DFT results

| Formula | Symmetry | Case | Functional | Remark | Result |
|---|---|---|---|---|---|
| TiTaCo2Ni4 | Pmm2 | - | PBEsol | - | calculated band gap 0.00 eV |
| CaSn4O9 | C2 | - | PBEsol | - | energy of formation -1.82 eV per atom |
| Mn2Fe3 | P4/mmm | Cr_Mn (site 1 of 2), with 12.5% chromium | PBEsol | doubtful: the cell isn't fully relaxed | density of states within about 0.4 eV of the Fermi level 1.177 states/eV per atom; spin polarisation near the Fermi level -14.76 %; net spin moment of the cell 5.976 μB; largest spin moment on one atom 1.989 μB |
| V4AlC2 | Cmcm | Se_C, 1 out of 12 | r²SCAN+SOC | - | density of states within about 0.4 eV of the Fermi level 0.633 states/eV per atom |
| β-molybdenum diboride | - | - | BEEF-vdW | - | density of states within about 0.4 eV of the Fermi level 0.301 states/eV per atom |
| Pt3TeS5 | Cm | freestanding sheet, layer number N = 1 | HSE06+D3(BJ) | doubtful: it includes the strain energy of another functional's geometry | energy of formation -0.31 eV per atom |
| V3PdCu | I4mm | - | MACE-MPA-0 (machine-learned potential) | - | elastic constant C44 74.61 GPa; Poisson's ratio (Hill average) 0.349; longitudinal speed of sound in a polycrystal 5.598 km/s; transverse speed of sound in a polycrystal 2.696 km/s; elastic Debye temperature 379.0 K |
| Pd2Au3Sn2 | C2/m | (100) surface, 9.2 Å film | PBEsol | - | mean distance to the nearest neighbour 2.706 Å; distance between the film's outermost nuclei 7.363 Å; shortest distance between two atoms 2.653 Å |
| ZrTaSi | - | slab cut parallel to the (001) plane, thickness t ≈ 7 Å (ordered-cell indices) | r2SCAN | - | density of states within about 0.2 eV of the Fermi level 0.633 states/eV per atom |
| CsTlTeSe2 | C2/m | (001) surface, 9.0 Å film | r2SCAN | doubtful | work function 3.51 eV |
| Rh3BSn | I4/mcm | - | PET-OMAD-S (machine-learned potential) | - | volume 13.7 Å³ per atom |
| SrMoF6 | Fm-3m | neutral V_Sr, supercell size: 32 atoms | r²SCAN+rVV10 | - | spin polarisation near the Fermi level 99.76 %; net spin moment of the cell 6 μB; largest spin moment on one atom 1.381 μB |
| RbAuS2 | P4/mbm | - | LDA | - | volume 24.4 Å³ per atom |
| NbSnTeS2Se | Cm | - | r²SCAN-L | doubtful: it includes the strain energy of another functional's geometry | energy of formation -0.59 eV per atom |
| Cu2HgSnSe4 | Amm2 | - | PBEsol | - | density of states within about 0.4 eV of the Fermi level 0.329 states/eV per atom |
| MgB2 (magnesium diboride) | - | slab cut parallel to the (10-11) plane, around 11 angstroms thick, outermost magnesium swapped out for gold | LDA | - | calculated band gap 0.00 eV |
| Mg2SeI2 | - | S substituting for Se in a sheet, 1 in 7 | WC | doubtful: it includes the strain energy of another functional's geometry | substitution energy -0.20 eV |
| La2TiIr3Si4 | P-4m2 | neutral V_Ir (5-fold site), supercell size: 30 atoms | PBEsol | - | density of states within about 0.4 eV of the Fermi level 0.622 states/eV per atom |
| RbKAuBr4 | Pmmm | - | PBEsol | - | energy of formation -1.20 eV per atom |
| HfZrMoZn(110) surface | P4mm | 7.1 Å thick film | HSE06 | - | work function 4.28 eV |
| Rh2Co3Ru | P-1 | - | r2SCAN | doubtful | volume 12.5 Å³ per atom |
| Sc2IrInO8 | Cmmm | neutral Sc vacancy, 24-atom cell | PBEsol | doubtful: the average over energy may be far from the value at the Fermi level itself, and can even change the other way | density of states within about 0.4 eV of the Fermi level 0.461 states/eV per atom |
| Sr2Pt2In | C2/c | (100) surface, 14.9 Å film | HSE06 | - | work function 2.86 eV |
| IrIn3 | P42/mnm | Tl substituting for In (2-fold site), 1 in 24 | HSE06 | - | density of states within about 0.4 eV of the Fermi level 0.208 states/eV per atom |
| Yb4Ni8Sn3Pb | P4/mmm | - | AM05 | 4f levels left out | calculated band gap 0.00 eV |
| Hf2RuAu6 | C2/m | - | PET-OMat-S (machine-learned potential) | - | energy of formation -0.41 eV per atom |
| BaAuIn3(100) surface | I4mm | 4.7 Å thick film | PBEsol | - | density of states within about 0.2 eV of the Fermi level 0.856 states/eV per atom |
| Y3Cu9Al2 | C2/m | neutral V_Y (18-fold site), supercell size: 28 atoms | rMS-RPBEl | - | density of states within about 0.4 eV of the Fermi level 0.508 states/eV per atom |
| Hf2TaMoSi2 | Pmn2_1 | - | r²SCAN+D3(BJ) | - | density of states within about 0.4 eV of the Fermi level 0.261 states/eV per atom |
| ScAuSnS2Se(010) surface | Cmcm | 14.0 Å thick film | HSE06 | - | ionization potential 5.26 eV |
| LaScAl2(110) surface | P4/mmm | 10.0 Å thick film | HSE06 | - | density of states within about 0.2 eV of the Fermi level 0.459 states/eV per atom |
| cubic tin dioxide | Pa-3 | Zn_Sn, 1 out of 16 | DD-RSH-CAM | - | net spin moment of the cell 2 μB |